MACE-MPA-0 (machine-learned potential) run on NiAgPt2 (space group #123) (remark: without LO-TO splitting) finished: highest zone-center phonon frequency = 198 cm⁻¹
r²SCAN run on Zr2CrB2 (space group P4/mbm) (remark: not the ground state) finished: net magnetic moment = 0.3 μB per atom
CHGNet 0.3.0 (machine-learned potential) run on PrLiOS (space group P4/nmm) finished: lowest optical phonon at the zone centre (negative if imaginary) = 71.76 cm⁻¹
PET-OMat-S+D3(BJ) (machine-learned potential) run on Cd2SSe (space group #26) finished: volume = 27 Å³ per atom
PBE run on Sn5S2Se3 (space group #166), [100] axis strained uniaxially by -1% finished: energy relative to the unstrained cell = 0.483 meV/atom, uniaxial stress, positive in tension = -0.572 GPa
PBE run on W3AlMo2N6 (space group #8), applied [001]–[010] shear of +1.5% finished: mean distance to the nearest neighbour = 2.095 Å, shortest distance from W to its first shell of neighbours = 2.105 Å, longest distance from W to its first shell of neighbours = 2.281 Å
PBE run on Hf3Ge3N8 (space group #44) finished: mean electron effective mass = 0.21 electron masses
PBEsol run on SrZn2P2 (space group #164), applied [11-20]–[0001] shear of +1.5% finished: mean distance to the nearest neighbour = 2.546 Å, shortest distance from P to its first shell of neighbours = 2.428 Å, longest distance from P to its first shell of neighbours = 2.498 Å